1. Si, Sb(Si)–Se(Si), charge 0, spin 1/2, about C3v symmetry, nucleus: Si with 4 Si at 2.36 Å, 5.8 Å from the atom with the most spin, mean of 6 alike: DD-PBE0 on HSE06 geometries (remark: probably depends on the cell's size; the isotropic part lacks core polarization) Fermi-contact hyperfine coupling a for silicon-29 -20.2 MHz, ²⁹Si anisotropic HFCC A_aniso (A∥ = A_iso + 2A_aniso) -0.41 MHz